DFT results

With MACE-MPA-0 (machine-learned potential), we obtain for Hf₂Ta₃ (C2/m) an enthalpy of formation of 0.10 eV/atom.
With PBE+D3, we obtain for beta-gallium selenide (P6₃/mmc) (remark: doubtful: it includes the strain energy of another functional's geometry) an enthalpy of formation of -0.59 eV/atom. Measurements on GaSe (phase not stated) find a formation enthalpy of -158.99 kJ/mol, or -0.82391 eV/atom (298 K).
With DFT (PBE), we obtain for MnNiO₂ (P4/mmm) (remark: not the ground state) an enthalpy of formation of -0.96 eV/atom.
Calculations on LiNbO3-type zinc metagermanate (R3c) with DFT (PBE) (remark: doubtful: it includes the strain energy of another functional's geometry) yield an enthalpy of formation of -1.45 eV/atom.